Simulation summary

* Ta3CN2 (Amm2): DFT (PBEsol) ΔH_f -1.0 eV/atom